Task: estimate the r²SCAN result for cubic CoIrAl₂ (#225).
Answer: net spin moment 0.0 μB/atom

Q: What does r²SCAN give for trigonal AcPtPuO₆ (#163)?
A: The net spin moment is 0.3 μB/atom.